Simulation summary

- farringtonite-type cobalt phosphate, (001) slab, terminated by half a plane of Co, with O beneath: r2SCAN+U moment within spheres of topmost atoms (Co) 2.46 μB
- Mg2NiO3 (C2/m, no. 12), (111) slab, MgNiO2-terminated, with Mg2O2 beneath: r2SCAN+U moment within spheres of topmost atoms (Ni) 1.61 μB
- TiNbFe4 (F-43m, no. 216), (110) slab, terminated by half a plane of Fe, with TiNbFe2 beneath: DFT (r2SCAN) moment within spheres of topmost atoms (Fe) 2.92 μB, moment within spheres of topmost atoms (Ti) 1.20 μB, moment within spheres of topmost atoms (Nb) 0.88 μB
- chromium metaphosphate (CrP3O9) (P21/c, no. 14), (010) slab, O-terminated, with PO beneath: r2SCAN+U moment within spheres of topmost atoms (Cr) 2.38 μB
- U4Al7Si5 (I4/mmm, no. 139), (101) slab, terminated by half a plane of Al2Si2, with U2Al beneath: DFT (r2SCAN) moment within spheres of topmost atoms (U) 2.40 μB
- beta-copper(II) orthovanadate, (111) slab, terminated by O (out of 3 O), with Cu, O, 2 O (out of 3 O) and V beneath: DFT (r2SCAN) moment within spheres of topmost atoms (Cu) 0.58 μB
- LaMnIrGe2 (I-4m2, no. 119), (001) slab, terminated by half a plane of La, with Ge beneath: DFT (r2SCAN) moment within spheres of topmost atoms (Mn) 3.53 μB
- CoTi2S4 (C2/m, no. 12), (100) slab, terminated by half a plane of Co, with 2 S beneath: DFT (r2SCAN) moment within spheres of topmost atoms (Co) 1.72 μB
- Sr4Cu2Fe3O8Se2 (I4/mmm, no. 139), (001) slab, terminated by half a plane of Cu, with Se beneath: DFT (r2SCAN) moment within spheres of topmost atoms (Fe) 3.54 μB
- CaMn2Bi2 (P21/m), (100) surface, ending in Ca over 2 Bi: DFT (r2SCAN) moment within spheres of topmost atoms (Mn) 4.13 μB
- Au3F8 (P21/c, no. 14), (10-1) slab, F-terminated, with AuF2 beneath: r2SCAN+rVV10 moment within spheres of topmost atoms (Au) 0.00 μB
- Fe2(SeO3)3 (P63/m), (10-11) surface, ending in O over Se: r2SCAN+U moment within spheres of topmost atoms (Fe) 3.79 μB
- SrVF6 (P-1, no. 2), (1-10) slab, F-terminated, with F and F beneath: r2SCAN+U moment within spheres of topmost atoms (V) 0.77 μB
- potassium gadolinium molybdate (KGdMo2O8) (P-1, no. 2), (01-1) slab, O-terminated, with O and 2 O beneath: DFT (r2SCAN) moment within spheres of topmost atoms (Gd) 6.83 μB
- CaFeOSe (Pnma, no. 62), (013) slab, O-terminated, with Fe beneath: DFT (r2SCAN) moment within spheres of topmost atoms (Fe) 3.03 μB
- Ca2MnTaO6 (P21/m), (12-1) surface, ending in half a plane of O over half a plane of O and 2 O: r2SCAN+U moment within spheres of topmost atoms (Mn) 3.13 μB
- α-silver(II) fluoride, (100) slab, terminated by half a plane of F, with half a plane of Ag, F, half a plane of F and Ag beneath: DFT (r2SCAN) moment within spheres of topmost atoms (Ag) 0.52 μB
- YCo2AsN (Cmcm, no. 63), (112) slab, CoAs-terminated, with YCo beneath: DFT (r2SCAN) moment within spheres of topmost atoms (Co) 1.49 μB
- Np2Co2In (P4/mbm), (100) surface, ending in Np over Co: DFT (r2SCAN) moment within spheres of topmost atoms (Np) 3.82 μB, moment within spheres of topmost atoms (Co) 1.54 μB
- MnRhBi3 (Cmmm, no. 65), (010) slab, Bi-terminated, with 2 Bi beneath: r2SCAN+rVV10 moment within spheres of topmost atoms (Mn) 4.08 μB
- CuFeO(PO4) (Pnma, no. 62), (001) slab, terminated by 2 O, with Fe beneath: r2SCAN+U moment within spheres of topmost atoms (Fe) 3.72 μB, moment within spheres of topmost atoms (Cu) 0.64 μB
- MnFeO(BO3) (Pnma, no. 62), (010) slab, terminated by half a plane of MnFeO(BO3), with MnFeO(BO3) beneath: r2SCAN+U moment within spheres of topmost atoms (Mn) 4.00 μB, moment within spheres of topmost atoms (Fe) 3.38 μB, moment within spheres of topmost atoms (O) 0.08 μB
- barium manganese niobate (Ba3MnNb2O9) (P-3m1, no. 164), (0001) slab, terminated by half a plane of Mn, with Ba beneath: r2SCAN+U moment within spheres of topmost atoms (Mn) 3.72 μB
- MgZnRhO4 (Imma, no. 74), (110) slab, terminated by half a plane of Zn, with MgRhO4 beneath: DFT (r2SCAN) moment within spheres of topmost atoms (Rh) 0.58 μB